GeS$_2$Se$_2$Si in C2, C2 order with 50% unlike pairs by PBE (remark: doubtful: it includes the strain energy of another functional's geometry) => ΔE$_f$ -0.37 eV/atom
TiPtTe4 in P2/m by PBE (remark: doubtful: it includes the strain energy of another functional's geometry) => ΔE$_f$ -0.41 eV/atom
GeHf$_3$O$_8$ in P2/m by PW91 (remark: doubtful: it includes the strain energy of another functional's geometry) => ΔE$_f$ -3.02 eV/atom
IrPdRe$_6$ in P$\bar{6}$m2 by SevenNet-l3i5 (machine-learned potential) => ΔE$_f$ -0.15 eV/atom
AlC$_4$GaMn$_4$ in C2/m by WC (remark: not the ground state; doubtful: it includes the strain energy of another functional's geometry) => ΔE$_f$ 0.33 eV/atom
In5P4As in Imm2 by SevenNet-l3i5 (machine-learned potential) => ΔE$_f$ -0.23 eV/atom
Pb$_4$Se$_7$Sn$_3$ in R$\bar{3}$m, R-3m order with 29% unlike pairs by MACE-MPA-0 (machine-learned potential) => ΔE$_f$ -0.51 eV/atom
EuPt$_3$ in Fm$\bar{3}$m by PET-OMat-S (machine-learned potential) => ΔE$_f$ -0.36 eV/atom
NiRhRu$_2$ in P3m1 by PBE => ΔE$_f$ 0.04 eV/atom
Ga5AlN6 in R3 by PET-OMat-S (machine-learned potential) => ΔE$_f$ -0.67 eV/atom
AgCl$_4$Sc in P2/m by PBE+D3(BJ) => ΔE$_f$ -1.61 eV/atom
CGeSiSn in Pmm2 by PBE (remark: doubtful: it includes the strain energy of another functional's geometry) => ΔE$_f$ 0.44 eV/atom